crystal  symmetry  method  magnetisation [T]  spin polarisation at Fermi level [%]
Rb3KZn2F9  P-3m1, trigonal  DFT (r2SCAN)  0.049  -100
BaMn2AmO5  P4/mmm  r²SCAN+U  0.57  42